First-principles data

With GGA-PBEsol, we obtain for a sheet of Bi2Sb2SeS3Te2 a lattice constant a of 8.147 Å, a lattice constant b of 14.10 Å, a mean distance to the nearest neighbour of 2.771 Å and a height between the outermost atoms of 7.328 Å. In the lab, PdMnSb (F-43m) shows a saturation moment per atom of 1.32 μB (C1b). Calculations on half-Heusler PdMnSb with GGA-PBEsol yield a net magnetic moment of 1.34 μB/atom.